clean silicon (001) 2×1 surface under an equibiaxial in-plane strain of −3.0%, neutral S atom on Si's site, 2.22 nm² slab cell by RPBE//r2SCAN+rVV10 (remark: r2SCAN+rVV10 missed its lab check; includes a rearrangement of the surface; may include the trapping of the dopant's carrier) → segregation energy from the ninth atomic layer to the fourth atomic layer (under a dimer row) (negative if favourable) -1.31 eV